FeNiSi₄ (R-3m) | r2SCAN meta-GGA | elastic constant (C11): 299 GPa | elastic constant (C12): 137 GPa | elastic constant (C13): 122 GPa | elastic constant (C33): 321 GPa | elastic constant (C44): 66.7 GPa | elastic constant (C14): -24.7 GPa
MgFeP₄O₁₂ (C2/c) | r²SCAN+U | elastic constant (C44): 71.5 GPa | elastic constant (C55): 42.5 GPa | elastic constant (C66): 42.0 GPa | elastic constant (C15): 5.3 GPa | elastic constant (C25): -5.4 GPa | elastic constant (C35): -0.1 GPa
In₂USnCl₈ (P-1) | r²SCAN+rVV10 | nearest neighbours (U–Cl): 2.57 Å | nearest neighbours (Sn–Cl): 2.77 Å | nearest neighbours (In–Cl): 2.83 Å
Mg₃Au₄Al₇ (C2/m) | r2SCAN meta-GGA | width of hyperbolic range: 0.00 eV | mean interband ε2 from 800 to 2500 nm: 57
Au₄Si (Im-3m) | r2SCAN meta-GGA | states at the Fermi level: 0.077 per eV per atom
Ca₂CeTaN₄ (P2/m) | r2SCAN meta-GGA | plasma frequency: 2.54 eV | rms Fermi velocity: 3.02 ×10⁵ m/s | resistivity times mean free path: 28.7 ×10⁻¹⁶ Ω m² | lowest plasma frequency: 2.42 eV | highest plasma frequency: 2.63 eV | resistivity times mean free path along best axis: 27.0 ×10⁻¹⁶ Ω m²
YAg₂Sn₃Se₆ (C2/m) | r²SCAN+rVV10 | permittivity at 633 nm (ε1): 15 | permittivity at 633 nm (ε2): 7.4
Sr₄La₂Sb₃O₂ (I4/mmm) | r²SCAN+rVV10 | volume: 29 Å³/atom
Co₂As₂O₇ (cobalt pyroarsenate) (Cm) | HSE06 hybrid DFT | computed band gap: 3.8 eV
AcCrO₄ (I4₁/amd) | r²SCAN+U shifted to the HSE06 gap | refractive index at 589 nm (across c): 2.00 | refractive index at 589 nm (along c): 2.13
La₂In₃Al (Fmmm) | r2SCAN meta-GGA | mean Bader charge (La): 1.29 e | mean Bader charge (In): -0.89 e | mean Bader charge (Al): 0.11 e
SnSiP3 (Pnma) | r2SCAN meta-GGA | computed band gap with spin-orbit coupling: 0.00 eV
Li₂CuRuF₈ (Cmmm) | r²SCAN+U | quadrupole coupling size (Cu): 110 MHz | highest NQR line (Cu): 55.6 MHz | field gradient Vzz (Ru): 17.0 ×10²¹ V/m² | field gradient's asymmetry (Ru): 0.18 | quadrupole coupling size (Ru): 189 MHz | highest NQR line (Ru): 56.2 MHz
BaSrPb₂I₈ (P2/m) | r²SCAN+rVV10 | energy above hull: 65 meV/atom | cohesive energy: 3.15 eV/atom | density: 4.93 g/cm³ | formation energy with spin-orbit coupling: -1.258 eV/atom
Sc4Ru2PdGa (R-3m) | r2SCAN meta-GGA | electrons per atom (filled shells, Ga 4s): 1.2 | band centre from the Fermi level (filled shells, Ga 4s): -6.92 eV | electrons per atom (filled shells, Ga 4p): 2.6 | band centre from the Fermi level (filled shells, Ga 4p): -2.52 eV
C₁₇H₁₅IO₂S (P-1) | r²SCAN+rVV10 | electron density of states mass: 5.1 m_e | effective density of conduction states at 300 K: 2.9e+20 per cm³ | distance to the next conduction band: 0.05 eV | hole mass: 5.1 m_e | hole density of states mass: 5.4 m_e | effective density of valence states at 300 K: 3.2e+20 per cm³
SrRuIrO₆ (P312) | r²SCAN shifted to the HSE06 gap | refractive index at long wavelengths: 2.77 | electronic permittivity: 7.69 | refractive index at 589 nm: 3.97 | birefringence at long wavelengths: 0.726 | birefringence at 589 nm: 0.917 | onset of direct absorption at 1 per μm: 1.82 eV
Ta₂Nb₇ (C2/m) | r2SCAN meta-GGA | elastic constant (C11): 222 GPa | elastic constant (C12): 156 GPa | elastic constant (C13): 167 GPa | elastic constant (C22): 226 GPa | elastic constant (C23): 159 GPa | elastic constant (C33): 219 GPa
C₂₁H₁₃NOS₂ (P-1) | HSE06 hybrid DFT | computed band gap: 2.0 eV
Sr7SiN6 (Pbcn) | r²SCAN shifted to the HSE06 gap | refractive index at 589 nm (along a): 2.56 | refractive index at 589 nm (along b): 2.54 | refractive index at 589 nm (along c): 2.56
SrLa₂Ta₂N₆ (I4/mmm) | r2SCAN meta-GGA | field gradient Vzz (Sr): -4.03 ×10²¹ V/m² | field gradient's asymmetry (Sr): 0.00 | quadrupole coupling size (Sr): 29.7 MHz | highest NQR line (Sr): 4.95 MHz | field gradient Vzz (La): -14.8 ×10²¹ V/m² | field gradient's asymmetry (La): 0.00
RbNbTeO6 (Imma) | r²SCAN + SOC | valence spin splitting: 0.00 meV | valence spin splitting coefficient α: 0.00 eV Å | conduction spin splitting: 0.00 meV | conduction spin splitting coefficient α: 0.00 eV Å
KRe₄O₈F₁₃ (C2) | r²SCAN+rVV10 | energy above hull: 2 meV/atom | cohesive energy: 4.85 eV/atom | density: 5.44 g/cm³ | formation energy with spin-orbit coupling: -2.255 eV/atom
Mo2FeCo3 (P63/mmc) | r2SCAN meta-GGA | nearest neighbours (Co–Co): 2.32 Å | nearest neighbours (Fe–Co): 2.36 Å | nearest neighbours (Mo–Co): 2.68 Å
Y₃Se₂ (R-3m) | r²SCAN+rVV10 | log moment slope with log volume: -1.19 | hydrostatic bulk modulus: 69.0 GPa
BaScMgPt₂ (I-4m2) | r2SCAN meta-GGA | volume: 23 Å³/atom
Ca₂CoRh₂Ir₂B₄ (Fmmm) | r2SCAN meta-GGA | field gradient Vzz (Ca): -3.72 ×10²¹ V/m² | field gradient's asymmetry (Ca): 0.86 | quadrupole coupling size (Ca): 3.67 MHz | highest NQR line (Ca): 0.725 MHz | field gradient Vzz (Co): -4.02 ×10²¹ V/m² | field gradient's asymmetry (Co): 0.41
YFeSn3 (Cmmm) | r2SCAN meta-GGA | sizes of spin moments (with spin-orbit coupling, Fe): 2.25 μB
CaPtP (Pmc2₁) | r2SCAN meta-GGA | states at the Fermi level: 0.051 per eV per atom
Bi4Te3Se3 (R3m) | r²SCAN + SOC | valence spin splitting: 22 meV | conduction spin splitting: 130 meV | conduction spin splitting coefficient α: 1.8 eV Å
TlRhNpS3 (P21/m) | r²SCAN+rVV10 | net moment: 0.0 μB/atom
YMg₃Pt₂ (C2/m) | r2SCAN meta-GGA | mean Bader charge (Y): 1.74 e | mean Bader charge (Mg): 1.44 e | mean Bader charge (Pt): -3.03 e